transition-state theory on r²SCAN+rVV10 predicts that tricarbonyl(trimethylenemethane)ruthenium adsorbed on a full inhibitor layer of HCOOH (bound by HCOOH + NH2* → CHO2* + NH3; 4.3 per nm²), less one molecule per cell, on amorphous Si₃N₄ film surface with NH₂ and NH site densities of 4.3 and 4.3 nm⁻², respectively (10 Pa gas pressure, 1.16 nm² cell) (remark: not checked against measurements; one patch of a glass that a learned potential made; the slab has a lower form; with estimated vibrations) has a log10 of the equilibrium fractional coverage by the intact molecule, ignoring reactions (250 °C) of -8.1. HSE06 on r²SCAN geometries predicts that an In atom (bonded to 5 O; 2.50 Å from the defect) at an O vacancy holding two H (charge +2; as one H on metal and a hydroxyl; the missing O was bonded to 1 In and 3 Zn; nearest metals Zn at 1.9 Å, Zn at 1.9 Å, In at 2.4 Å, Zn at 2.5 Å and Zn at 3.0 Å) in non-crystalline In-Zn oxide of metal composition In:Zn = 1:3 (remark: such values missed their lab check, which had only other elements; a learned potential made the glass) has a quadrupole coupling C_Q of ¹¹⁵In of 274 MHz. PBE0-D3(BJ)/SMD//B3LYP-D4 predicts that the aqueous cleavage of the Si-O bond of Si(OSiH3)(OH)2-OSiH3 (a cluster model of SiO2) by water (helped by HF) (3 further explicit waters, etchant at 1 mol/L, associative path) (remark: this method missed its lab check; the change with temperature is unreliable) has a log10 of the Eyring rate per bond in s⁻¹ (80 °C, 1 mol/L of etchant) of -2.1. DFT (r2SCAN) predicts that the Hᵢ defect in 2H-AlN (charge +1, C3v symmetry, local vibrational mode: the only one, mainly a stretch of N-H) has a share of the mode's kinetic energy (on the defect's H) of 0.94, a share of the mode's kinetic energy (on an N 1.01 Å from the defect's H) of 0.06 and an angle of the motion from the c axis (for the defect's H) of 0 degrees. PBEsol ΔSCF on r²SCAN+rVV10 geometries predicts that an F atom (bonded to 2 Cu of the surface) of intact adsorbed IF5 on bare Cu(111) (coverage 1.14 per nm²) (remark: not checked against measurements; partly dissociated, with a bond stretched by over 18%) has a core-level F 1s binding-energy shift (relative to F bonded to I in gaseous IF5, 1.89 Å from its heavy neighbour, after adding the adsorbate-free surface's work function) of -4.81 eV. r²SCAN on r²SCAN+rVV10 geometries predicts that 2H-MoSe2 (P63/mmc) with Ta on 12.5% of the Mo sites (2.0×10²¹ cm⁻³) (bulk layered crystal, periodic array of neutral dopants, at the undoped r2SCAN+rVV10 lattice, no spin-orbit coupling) (remark: not checked against measurements; the sampled k-points may miss some valleys) has a Fermi level below the valence band edge (undoped host with as many holes in jellium) of 0.464 eV. DFT-PBEsol predicts that interstitial molybdenum (Moᵢ) diffusion in monoclinic HfO₂ (path: the lowest for long-range travel along one line, charge +2) (remark: a rival form or path lies close; the supercell may bias an open shell's anisotropy; not checked against measurements) has a lowest principal value of the saddle's elastic dipole less the ground state's orientation average (positive if it expands the crystal) of -1.8 eV, a middle principal value of the saddle's elastic dipole less the ground state's orientation average (positive if it expands the crystal) of 10.5 eV and a highest principal value of the saddle's elastic dipole less the ground state's orientation average (positive if it expands the crystal) of 32.1 eV. transition-state theory on optB88-vdW//r²SCAN+rVV10 gives the reaction Hf(NMe2)4 → C8H23HfN4* + H* (by C-H scission; Hf(NMe2)4 = tetrakis(dimethylamido)hafnium) at a full inhibitor layer of diethyl sulfide (bound by Et2S → C2H5S* + C2H5*; 2.7 per nm²) on bare W(110) (1.48 nm² cell, gas at 10 Pa) (remark: not checked against measurements; assumes that the H is carried off; the inhibitors move aside, over an unknown barrier; with estimated vibrations) a log10 of the net rate per site in s⁻¹, ignoring competing reactions (150 °C) of -13.5, a log10 of the net rate per site in s⁻¹, ignoring competing reactions (250 °C) of -12.2 and a log10 of the net rate per site in s⁻¹, ignoring competing reactions (350 °C) of -11.3. DFT-PBEsol gives monoclinic ZrO₂ of space group P21/c doped with La (6.25% of cation sites) and Ga (6.25% of cation sites), compensated by vacancies on 3.12% of O sites (cell and ions relaxed to zero stress, single Zr₂₈La₂Ga₂O₆₂ SQS cell) (remark: not checked against measurements) a mean optical permittivity of 5.18. DFT (LDA) gives rutile TiO2 with 2 Al for Ti and 1 O vacancy in 16 formula units (lowest arrangement found, (101) film clamped to the lattice of IrO2, space group Cm, the ideal rutile cell's axes) (remark: the same calculation in r2SCAN+rVV10 missed its lab check; the rutile cell can't hold a distortion that may lower it; functionals give different space groups; for one orientation of the dopants; the cell is polar, so this may be a frozen ferroelectric's response; r2SCAN+rVV10 missed a lab check of how strain shifts anatase's soft mode; undoped rutile TiO2 comes out much too soft) a soft-mode frequency along a of 88 cm-1, a soft-mode frequency along b of 88 cm-1, a soft-mode frequency along c of 61 cm-1, a soft-mode share of the ionic permittivity along a of 0.37, a soft-mode share of the ionic permittivity along b of 0.26 and a soft-mode share of the ionic permittivity along c of 0.62. LAK on r²SCAN geometries predicts that an O atom (neighbours Zn at 2.05 Å (which has 4 O), Zn at 2.06 Å (4 O), In at 2.22 Å (5 O), In at 2.28 Å (5 O); H at 2.14 Å; 2.14 Å from the defect) at interstitial H (charge 0; as H on metal; nearest metals Zn at 1.8 Å, Zn at 1.9 Å, In at 2.1 Å, Zn at 2.1 Å and In at 3.2 Å) in amorphous In-Ga-Zn-O (In:Ga:Zn = 5:1:6) (remark: a learned potential made the glass; the structure isn't a minimum in HSE06; this form is never the stable one in HSE06) has a net s spin on the atom (in its PAW sphere) of 0.007 electrons and a net p spin on the atom (in its PAW sphere) of 0.164 electrons. r²SCAN+rVV10 predicts that Hf(NO3)4 adsorbed on amorphous SiO₂ surface bearing 4.1 OH groups per nm² (A = 1.45 nm² per cell) (remark: not checked against measurements; one patch of a glass that a learned potential made; the slab has a lower form) has a molecular adsorption energy (negative if bound) of -1.58 eV. transition-state theory on r²SCAN+rVV10 gives the etch step (*Si)SiF3 + HF(g) → *SiH + SiF4(g) (HF breaking the last Si-Si back bond; once the site has reacted with 2 HF) on Si(100)-(2×1), with one H on each dimer atom (1.18 nm² cell) (remark: this method missed its lab check on barriers) a log10 of the rate of crossing the barrier in s⁻¹ (from the gas at 1 Torr, per free site, 25 °C) of -16.1, a log10 of the rate of crossing the barrier in s⁻¹ (from the gas at 1 Torr, per free site, 250 °C) of -8.1, a log10 of the rate of crossing the barrier in s⁻¹ (from the gas at 1 Torr, per free site, 600 °C) of -3.8, a log10 of the rate constant of crossing the barrier in s⁻¹ (from the adsorbed state, 25 °C) of -10.8 and a log10 of the rate constant of crossing the barrier in s⁻¹ (from the adsorbed state, 250 °C) of -1.2. harmonic transition-state theory on optB88-vdW//rev-vdW-DF2 gives the O-transfer step from adsorbed MoOCl to the Mo(110) surface, MoOCl* → MoCl* + O* (remark: the same calculation in rev-vdW-DF2 missed its lab check on barriers) a log10 of the forward rate constant in s⁻¹ (200 °C) of 7.7, a log10 of the forward rate constant in s⁻¹ (300 °C) of 8.6, a log10 of the forward rate constant in s⁻¹ (400 °C) of 9.2 and a log10 of the backward rate constant in s⁻¹ (300 °C, per site at unit coverages) of 8.1. harmonic transition-state theory on r²SCAN+rVV10//rev-vdW-DF2 predicts that the reaction AlH2I* → AlH2* + I* on Al-terminated γ-TiAl(110) (remark: the same calculation in rev-vdW-DF2 missed its lab check on barriers; a bond is so stretched that an adsorbate may be little more than its pieces; the slab's lower magnetic state isn't used) has a log10 of the forward rate constant in s⁻¹ (200 °C) of 8.2, a log10 of the forward rate constant in s⁻¹ (300 °C) of 9.0 and a log10 of the forward rate constant in s⁻¹ (400 °C) of 9.5. RPBE on rescaled rev-vdW-DF2 geometries predicts that Ir(111) with one Ir atom 2.2 Å below the surface replaced by Ge (remark: the same calculation in rev-vdW-DF2 missed its lab check on pure metals) has a substitution energy (Ge taken from solid Ge, Ir returned to solid Ir) of 0.26 eV and a segregation energy (from the like site 4.4 Å deep, negative if this site is favored) of -0.33 eV. r²SCAN+rVV10//rev-vdW-DF2 predicts that the elementary step Mo(NH)F* → Mo(HF)N* on β-Mo₂N(001) with Mo/N termination (remark: this method puts whole depositions too far uphill) has a reaction energy (each species adsorbed separately) of 2.15 eV. ωB97M-V//ωB97X-D3(BJ) predicts that the gas-phase dissociation LuCl3⁺ → LuCl2⁺ + Cl (remark: not checked against measurements) has a dissociation energy at 0 K of 1.41 eV. DFT-PBEsol gives Al₀.₈₃Sc₀.₁₇N (wurtzite), Ga content 33.3% of cation sites (σ = 0, Al₂₄Ga₁₆Sc₈N₄₈ SQS (one configuration), homogeneous P reversal, wurtzite → h-BN-like → inverted wurtzite) (remark: the same calculation in r2SCAN+rVV10 missed its lab check; real films switch at far lower fields) an intrinsic coercive field from the path's steepest slope (forward) of 24.6 MV/cm and an intrinsic coercive field from the path's steepest slope (backward) of 24.4 MV/cm. binary-encounter-Bethe (BEB) theory on Hartree-Fock orbitals with an ωB97M-V threshold predicts that gaseous Cu(NEt2) (name: (diethylamido)copper) (remark: not checked against measurements; Hartree-Fock's electronic state may differ from DFT's) has a total electron-impact ionization cross section at 8 eV of 0.298 Å², a total electron-impact ionization cross section at 10 eV of 0.789 Å², a total electron-impact ionization cross section at 12 eV of 1.34 Å², a total electron-impact ionization cross section at 15 eV of 2.72 Å², a total electron-impact ionization cross section at 20 eV of 5.79 Å² and a total electron-impact ionization cross section at 30 eV of 10.5 Å². DFT (r2SCAN) predicts that Co substituting for Al at the Σ3 (112)[1-10] symmetric tilt grain boundary in CsCl-type NiAl (4.98 solute atoms per nm²) (remark: the solute changed the boundary's structure) has a shortest Co-Al distance of 2.42 Å, a shortest Co-Ni distance of 2.48 Å, a Bader charge of the Co solute of -0.54 e and an expansion normal to the boundary, relative to the clean one of -0.07 Å. DFT (r2SCAN) gives an O atom (bonded to 2 Ga and 1 Zn; to 2 Ga and 2 Zn without the defect; 3.35 Å from the defect) at an O vacancy (charge +2; the missing O was bonded to 1 Ga and 2 Zn; nearest metals Ga at 1.8 Å, Zn at 2.6 Å, Zn at 3.0 Å, Zn at 3.3 Å and Zn at 3.5 Å) in amorphous In-Ga-Zn-O (In:Ga:Zn = 1:3:6) (remark: not checked against measurements; a learned potential made the glass; includes a lasting rearrangement of the glass; without the cell's charged background, about 0.2 eV higher per unit of positive charge; with the core hole its sign may differ) an initial-state O 1s binding-energy shift (relative to its element's mean in the defect-free film) of 0.67 eV and an initial-state O 1s binding-energy shift (relative to the same atom without the defect) of 0.10 eV. DFT (r2SCAN) gives an O atom (of a hydroxyl; neighbours In at 2.08 Å (which has 6 O), In at 2.17 Å (6 O), In at 2.18 Å (6 O); H at 1.058 Å; 1.06 Å from the defect) at interstitial H (charge -1; as a hydroxyl; nearest metals Ga at 2.5 Å, Ga at 2.5 Å, In at 2.5 Å, In at 2.6 Å and In at 2.7 Å) in non-crystalline In-Ga oxide of metal composition In:Ga = 3:1 (remark: such values missed their lab check; a learned potential made the glass; metals trap two of the electrons, and in HSE06 such forms are almost never as stable as charge +1; the sign means little, as η is near 1) a quadrupole coupling C_Q of ¹⁷O of 1.35 MHz and a field-gradient asymmetry η of 0.64. DFT (r2SCAN) predicts that an In atom (neighbours O at 2.07, 2.16, 2.22, 2.31 and 2.42 Å; H at 1.88 Å; nearest metal Zn at 3.01 Å; 1.88 Å from the defect) at an O vacancy holding two H (charge 0; as two H on metals; the missing O was bonded to 2 In and 2 Zn; nearest metals Zn at 2.0 Å, In at 2.1 Å, In at 2.2 Å, Zn at 2.5 Å and Zn at 3.4 Å) in amorphous In-Ga-Zn-O (In:Ga:Zn = 2:1:1) (remark: such values missed their lab check, which had only other elements; a learned potential made the glass) has a quadrupole coupling C_Q of ¹¹⁵In of 192 MHz and a field-gradient asymmetry η of 0.42.